First-principles data

At the DFT (PBE) level, Cs3RbCl4 (I4/mmm) shows an energy difference ΔE with respect to the Cmmm arrangement having 33% dissimilar-atom pairs of 1.274 meV atom⁻¹.